ωB97X-D3(BJ) predicts that gaseous IrCp(C2Me2)(CO)⁺ (doublet, cation of: (2-butyne)(carbonyl)(cyclopentadienyl)iridium) has a ZPVE of 4.924 eV.
ωB97X-D3(BJ) gives gaseous SiBr(NMe2)⁻ (doublet, anion of: bromo(dimethylamido)silicon) a ZPVE of 2.255 eV.
ωB97X-D3(BJ) gives gaseous Sn(allyl)Cl3⁻ (doublet, in loosely held pieces, anion of: (allyl)trichlorotin) a ZPVE of 1.907 eV.
ωB97X-D3(BJ) predicts that gaseous HfBr(NMe2)⁺ (doublet, cation of: bromo(dimethylamido)hafnium) has a ZPVE of 2.275 eV.
ωB97X-D3(BJ) gives gaseous Sn(NMe2)3⁻ (singlet, anion of: tris(dimethylamido)tin) a ZPVE of 6.594 eV.
ωB97X-D3(BJ) predicts that gaseous B(vinyl)3⁺ (doublet, cation of: trivinylborane) has a ZPVE of 3.563 eV.
ωB97X-D3(BJ) gives gaseous PtS2⁺ (quartet, rearranged, cation of: platinum disulfide) (remark: a ground state's spin is unsure) a ZPVE of 0.066 eV.
ωB97X-D3(BJ) predicts that gaseous IrI(CO)2⁻ (doublet, anion of: dicarbonyliodoiridium) has a ZPVE of 0.447 eV, a lowest harmonic vibrational frequency of 23 1/cm and a highest harmonic frequency ω_max of 2024 1/cm.
ωB97X-D3(BJ) predicts that gaseous GeHMeCl2⁻ (doublet, anion of: dichloro(methyl)germane) has a ZPVE of 1.246 eV, a lowest harmonic vibrational frequency of 96 1/cm and a highest harmonic frequency ω_max of 3163 1/cm.
ωB97X-D3(BJ) predicts that gaseous BMe2(OAc) (name: (acetato)dimethylborane) has a ZPVE of 3.562 eV.
ωB97X-D3(BJ) predicts that gaseous SnFI3 (name: fluorotriiodotin) has a ZPVE of 0.111 eV, a lowest harmonic vibrational frequency of 51 1/cm and a highest harmonic frequency ω_max of 633 1/cm.
ωB97X-D3(BJ) predicts that gaseous Sc(SH)3⁻ (doublet, anion of: tris(sulfanyl)scandium) has a ZPVE of 0.671 eV, a lowest harmonic vibrational frequency of 56 1/cm and a highest harmonic frequency ω_max of 2727 1/cm.
ωB97X-D3(BJ) gives gaseous SiF2(NEt2) (name: (diethylamido)difluorosilicon) a ZPVE of 3.985 eV.
ωB97X-D3(BJ) predicts that gaseous InMe(NHtBu)⁻ (singlet, anion of: (tert-butylamido)(methyl)indium) has a ZPVE of 4.629 eV.
ωB97X-D3(BJ) predicts that gaseous Cd(OH)2⁻ (doublet, anion of: dihydroxocadmium) has a ZPVE of 0.649 eV, a lowest harmonic vibrational frequency of 105 1/cm and a highest harmonic frequency ω_max of 3874 1/cm.
ωB97X-D3(BJ) gives gaseous ZrCl2(NEtMe)⁺ (singlet, rearranged, cation of: dichloro(ethylmethylamido)zirconium) a ZPVE of 3.091 eV.
ωB97X-D3(BJ) predicts that gaseous InMeI⁺ (singlet, cation of: iodo(methyl)indium) has a ZPVE of 1.006 eV, a lowest harmonic vibrational frequency of 92 1/cm and a highest harmonic frequency ω_max of 3197 1/cm.
ωB97X-D3(BJ) predicts that gaseous Ta(NH2)5 (name: pentaamidotantalum) has a ZPVE of 3.446 eV.
ωB97X-D3(BJ) predicts that gaseous GeCl3(OtBu) (name: (tert-butoxy)trichlorogermane) has a ZPVE of 3.583 eV.
ωB97X-D3(BJ) gives gaseous HfCl3(OSiMe3) (name: trichloro(trimethylsiloxo)hafnium) a ZPVE of 3.249 eV.
ωB97X-D3(BJ) gives gaseous PbO⁺ (doublet, cation of: lead monoxide) a ZPVE of 0.038 eV and a harmonic vibrational wavenumber of 606 1/cm.
ωB97X-D3(BJ) gives gaseous MoS2⁺ (doublet, cation of: molybdenum disulfide) a ZPVE of 0.091 eV.
ωB97X-D3(BJ) gives gaseous ReO3(OMe)⁺ (doublet, cation of: methoxotrioxorhenium) a ZPVE of 1.388 eV.
ωB97X-D3(BJ) gives gaseous IrO(OH)⁺ (doublet, cation of: hydroxooxoiridium) a ZPVE of 0.444 eV, a lowest harmonic vibrational frequency of 41 1/cm and a highest harmonic frequency ω_max of 3769 1/cm.